With rev-vdW-DF2, we obtain for the reaction cyclo[CCCH2CH2CCCHCH]* + O* → cyclo[CCCH2CHCCCHCH]* + OH* on Ir(100) (remark: this method missed its lab check) a ΔE‡ from the separately adsorbed reactants of 1.15 eV.